First-principles data

- wz-AlN:Zn,V with 4.17% Zn and 2.08% V as percentages of all cation sites, fully relaxed, single Al45Zn2VN48 SQS: HSE06 on r2SCAN+rVV10 geometries (remark: this method missed its lab check) calculated band gap Eg (counting any defect levels) 2.7 eV
- gas-phase dissociative ionization e⁻ + HfEtCl2 → HfCl2 + C2H5⁺ + 2 e⁻: PBE0-D3(BJ)//ωB97X-D3(BJ) (remark: not checked against measurements) 0 K thermochemical threshold energy 11.10 eV
- aqueous cleavage of the Si-O bond of SiF2-O in the ring SiF2O(SiH2O)3 (a cluster model of SiO2) by HF with H3O⁺, associative route in 1 M pre-associated etchant with 3 extra explicit solvent waters: ωB97M-V/SMD//B3LYP-D4 (remark: this method missed its lab check) E_elec(TS3, Si–O cleavage) − ΣE_elec(isolated reactants) -25.9 kJ mol⁻¹, product complex (PC) electronic energy relative to infinitely separated reactants -44.6 kJ mol⁻¹
- Rh3ScSi7 [R-3c], r2SCAN-relaxed structure: LAK + Boltzmann transport with a constant mean free path (remark: the same calculation in r2SCAN missed its lab check; the mean Hall coefficient's sign depends on the scattering that is assumed; so anisotropic that a polycrystal's value can lie far from the mean) low-field ordinary Hall constant at 295 K for a field applied along the a direction (positive if hole-like) -17.7 ×10⁻¹⁰ m³/C, RH (ordinary, B → 0, B ∥ c, T = 295 K, negative if electron-like) -21.2 ×10⁻¹⁰ m³/C, direction-averaged initial slope dρ_H/dB of the ordinary Hall resistivity at 295 K (negative if electron-like) -18.9 ×10⁻¹⁰ m³/C
- amorphous InGaZnO4 of low density (4.75 g/cm³), O atom (bonded to 1 Ga and 2 Zn; 3.51 Å from the defect) at an O vacancy holding one H (charge +1; as H on metal; the missing O was bonded to 1 Ga and 2 Zn; nearest metals Ga at 1.8 Å, Zn at 2.1 Å, Zn at 2.8 Å, In at 3.1 Å and Ga at 3.7 Å): LAK on r2SCAN geometries (remark: such values missed their lab check; a learned potential made the glass) ¹⁷O quadrupole coupling constant (C_Q) 4.23 MHz
- amorphous SiO2 with 4.1 OH per nm², reaction O-H* + InMe3 → O-InMe2* + CH4 (first ligand exchange), 1.45 nm² cell: HSE06-D3(BJ)//r2SCAN+rVV10 (remark: one patch of a glass that a learned potential made) slab LUMO energy relative to vacuum after the reaction step (any gaseous product removed) -1.52 eV
- clean Ru(0001) vs. amorphous HfO2 with 6.7 OH/nm², initial uptake of HfCl4 after the inhibitor bis(dimethylamino)dimethylsilane (100 Pa; a full layer wherever it stays), precursor supplied at 10 Pa: transition-state theory on r2SCAN+rVV10 (no better than guessing on published processes) (remark: this method missed its lab check on sticking probabilities; first steps on ideal surfaces, not a film's selectivity; one patch of a glass that a learned potential made; the limits are for a further step that takes 1 s or no time; this approach missed its lab check on selectivity; uptake on HfO2 may be too high; uptake on Ru(0001) may be too high) lower bound on log10(r_uptake on Ru(0001) / r_uptake on HfO2) at 250 °C -3.0, lower bound on log10(r_uptake on Ru(0001) / r_uptake on HfO2) at 350 °C -5.2, upper limit of the common logarithm of the uptake rate on Ru(0001) divided by that on HfO2, 250 °C 0.0, upper limit of the common logarithm of the uptake rate on Ru(0001) divided by that on HfO2, 350 °C 0.0
- a shorted capacitor of polar (Pca21) Hf0.5Zr0.5O2 (111) between Ru(0001) electrodes, 6 cation planes thick, ordered alloy, hcp Ru strained to fit the film, abrupt single-domain model, polarization counted from cubic fluorite, with 1 O added for each outermost cation at its top interface, at the top electrode: RPBE on r2SCAN+rVV10 geometries (remark: the same calculation in r2SCAN+rVV10 missed its lab check; includes any change in the interface's bonding) Φn(P away from electrode) − Φn(P toward electrode) -0.03 eV